Computed values

LDA gives the (001) facet of NiFeSe4 (P21/c) (slab thickness = 11.5 Å) a DOS near EF (about ±0.2 eV) of 0.552 states/eV per atom, a spin polarisation in the vicinity of the Fermi level of 4.62 % and a largest on-site spin moment of 0.612 μB.
r2SCAN gives a 2D slab of copper metagermanate an ionization potential (IP) of 6.90 eV.
r2SCAN predicts that the (110) facet of Cd2Sr (Imma) (slab thickness = 6.4 Å) has an average nearest-neighbour interatomic distance of 3.048 Å, a height difference between the highest and lowest nuclei in the film of 5.378 Å and a shortest interatomic contact of 2.899 Å.
PBEsol gives the (110) facet of NaCl-type neptunium monotelluride (slab thickness = 4.3 Å) a work function φ of 3.60 eV.
PBEsol+D3 gives an antimony-on-sulfur substitution in AuCsS (Cmcm) (substitution level 1/8) a total spin magnetic moment of the cell of 1 μB and a largest on-site spin moment of 0.227 μB.
HSE06 gives the (100) facet of Zn4MgS4Se (Imm2) (slab thickness = 7.7 Å) a theoretical electronic band gap of 3.37 eV.
SevenNet-l3i5 (machine-learned potential) gives Ta3GeSi5 (C2) a polycrystalline shear modulus in the Voigt-Reuss-Hill approximation of 81.49 GPa, a Hill-averaged Young's modulus of 209.2 GPa, an isotropic Poisson ratio (VRH) of 0.283, a longitudinal wave speed cL in a polycrystal of 5.379 km/s, a vt (polycrystal) of 2.958 km/s and a θD from the mean sound velocity of 398.3 K.
PBEsol gives GaZnNO (Pmc21) a mean atomic volume of 11.7 Å3/atom.
r2SCAN gives a silicon-on-antimony substitution in Zr5GeSb3 (P63/mcm) (substitution level 1/12) an a-axis lattice constant of 8.630 Å, a lattice parameter c of 5.851 Å, an average bond length at the dopant site (13 nearest neighbors) of 3.152 Å and a ΔV_atom/V_atom of -1.016 %.
PBEsol predicts that the (100) facet of ZrCa2O4 (Pbam) (slab thickness = 11.4 Å) has an ionization potential (IP) of 5.72 eV.
HISS gives an arsenic-on-germanium substitution (8-fold site) in SnNi2Y4Ge4 (P-1) (substitution level 1/12) a DOS near EF (about ±0.4 eV) of 0.289 states/eV per atom.
r2SCAN+D4 gives the (11-20) facet of wurtzite magnesium monosulfide (P63mc) (slab thickness = 10.1 Å) a CBM depth below vacuum of 2.62 eV.
HSE06 gives MoVAs4 (Cm) a DOS near EF (about ±0.2 eV) of 0.328 states/eV per atom.
r2SCAN gives an yttrium-on-barium substitution in BaHOI (Pnma) (substitution level 1/8) a total spin magnetic moment of the cell of 1 μB.
PET-OMat-S (machine-learned potential) predicts that NiPtCo2Fe2 (P-3m1) (remark: without LO-TO splitting) has a highest phonon wavenumber at q = 0 (without LO–TO splitting) of 267 cm⁻¹.
DD-RSH-CAM predicts that a neutral missing hydrogen atom in kieserite-type H2MnSeO5 (supercell of 36 atoms) (remark: not the ground state; doubtful) has a theoretical largest gap near EF of 3.192 eV.
PBEsol predicts that Ga4In4Te7I (P1) (intermediate pair) has a shortest I–I distance of 4.399 Å.
PBEsol+DMFT predicts that a neutral Ni vacancy (site 3 of 3) in Ni5O8 (C2/m) (26-atom cell) (remark: not the ground state) has a largest screened d-shell local moment in the paramagnetic phase of 1.697 μB and a maximum equal-time d-shell moment of 1.817 μB.
PBEsol predicts that Ca2Sn2AsP (P4mm) has an elastic stiffness coefficient c33 of 103.4 GPa, an elastic stiffness coefficient c44 of 21.65 GPa, an isotropic Poisson ratio (VRH) of 0.259, a longitudinal wave speed cL in a polycrystal of 4.327 km/s, a vt (polycrystal) of 2.469 km/s and a θD from the mean sound velocity of 277.1 K.
r2SCAN+D3(BJ) predicts that Zr2HfSe2Te4 (Cm) has a formation energy from the elements of -1.21 eV/atom.
PBEsol gives Li substituting for Cu in Rh3CuAl4 (Pmmm) (1 in 4) a ΔE_sub of -0.04 eV.
rev-vdW-DF2 gives a neutral magnesium antisite on the aluminum site in AlPt2Y3Mg3 (P31m) (supercell of 54 atoms) a DOS near EF (about ±0.4 eV) of 0.694 states/eV per atom.
HSE06 predicts that a (10-10)-cut slab of AlSiO3 (about 8 Å thick, orientation given in the ordered crystal's axes, with sulfur in place of the outermost oxygen) has a CBM depth below vacuum of 2.26 eV.
MACE-MPA-0 (machine-learned potential) gives a neutral missing nitrogen atom (next to 4 Hf, 1 Ti and 1 V) in VTi2HfN4 (P4mm) (pure-element reservoirs, 32-atom supercell) a formation energy of 3.02 eV.